| formula | system | theory | binding energy of occupied level 1, counted from the highest, with levels of like energy grouped [eV] | binding energy of occupied level 2, counted from the highest, with levels of like energy grouped [eV] | binding energy of occupied level 3, counted from the highest, with levels of like energy grouped [eV] | binding energy of occupied level 4, counted from the highest, with levels of like energy grouped [eV] | binding energy of occupied level 5, counted from the highest, with levels of like energy grouped [eV] | binding energy of occupied level 6, counted from the highest, with levels of like energy grouped [eV] |
|---|---|---|---|---|---|---|---|---|
| gaseous C6H6 | name: benzene | G0W0@ωB97X-D3(BJ)//ωB97X-D3(BJ) | 9.3 | 12.4 | 12.7 | 14.6 | 15.1 | 15.9 |